Simulation summary

[r²SCAN] anti-CdI2-type dititanium oxide [P3̄m1, No. 164]: shear modulus = 121 GPa, Young's modulus = 302 GPa
[r²SCAN] Co3Pt [Pm-3m]: magnetization M = 1.6 μ_B/atom